Computed values

Crystal & Space group & System & Method & Remark & Result \\
\hline
carbon (C) & Fd$\bar{3}$m & boron in an interstitial position ($\mathrm{B_{i}}$), net spin 0 μB at charge -1 and 1 μB at charge -2, in a metastable form at charge -1 & hybrid DFT (HSE06) & the same atoms are lower as another defect; such energies were too low in their lab check & vertical photoionization energy (electron release from charge -2) 0.61 eV; vertical emission energy if radiative (hole capture at charge -2) 4.68 eV; vertical photoionization energy (hole release from charge -1) 5.26 eV \\
α-cristobalite SiO$_{2}$(101) slab bearing 4.9 single silanols (≡Si-OH) per square nanometer of surface & - & gain peak (mostly the symmetric O-C stretch of CH bonded to two O) in the infrared difference spectrum (after less before, reacting groups only, field normal to the surface, 20 cm-1 line width) of the step O-Ru(C5H5)* + HCOOH → O-Ru(O2CH)* + CpH (earlier: RuCp2 binds at O-H and loses Cp as CpH), 1.6 nm² cell & r²SCAN+rVV10 & not checked against measurements; the product may have lower forms & infrared intensity gained (per cell, as that of one line of the same height) 14 km/mol \\
gaseous MgCp2(NH3) & - & name: amminebis(cyclopentadienyl)magnesium & G0W0@ωB97X-D3(BJ)//ωB97X-D3(BJ) & not checked against measurements & binding energy of occupied level 14 (counted from the highest, with levels of like energy grouped) 17.7 eV; binding energy of occupied level 15 (counted from the highest, with levels of like energy grouped) 18.0 eV; binding energy of occupied level 16 (counted from the highest, with levels of like energy grouped) 21.8 eV; binding energy of occupied level 17 (counted from the highest, with levels of like energy grouped) 26.2 eV; binding energy of occupied level 18 (counted from the highest, with levels of like energy grouped) 29.0 eV \\
Al$_{2}$O$_{3}$/In$_{0.5}$Ga$_{0.5}$As(001) stack (As-terminated substrate) & - & Al atom (bonded to 1 F at 1.71 Å and 4 O at 1.82 to 2.05 Å; bonded to the added F; 2.2 Å into the amorphous Al2O3 from the interface) at an As dangling bond (backed by one As, one Ga and one In) with added F (charge -1; spin moment 1 μB; 0.2 Å into the In0.5Ga0.5As from the interface) in a stack & HSE06 ΔSCF & atoms' shifts narrowly missed their lab check; one small model of the interface; the alloy is an ordered stand-in; the mean of any spin-split line; the passivant doesn't stay bonded at the defect; the defect has rebonded away from its first site; the frozen core made Al's shifts 12% off in test molecules & core-level Al 2p binding-energy shift (relative to the same atom without the defect) -0.96 eV \\